Simulation summary

Task: estimate the DFT (r2SCAN) result for Ti$_2$RhGa$_2$ (space group P4/mbm).
Answer: real part of the relative permittivity at 633 nm 7.7 and Im(ε) at 633 nm 29

Q: What does r2SCAN+U give for Mn$_3$V$_2$O$_8$ (space group I$\bar{4}$)?
A: The hole eff. mass (ab plane) is 2.9 m0.